| crystal | space group | case | method | remark | theoretical energy gap [eV] |
|---|---|---|---|---|---|
| Hg4ZnS2Te3 | R3m | - | PBE0 | - | 0.46 |
| Al5P2As2Bi | R3m | under biaxial strain of -0.5% in the (0001) plane | DFT-HSE06 | doubtful | 0.21 |